Calculated properties

* BaSr₂MnBr₈ in P2/m: HSE06 hybrid DFT calculated minimum direct band gap 4.78 eV
* CsScO₂ in I4̄2d: HSE06 hybrid DFT calculated minimum direct band gap 5.23 eV, bandgap calculated with spin–orbit coupling (SOC) 5.22 eV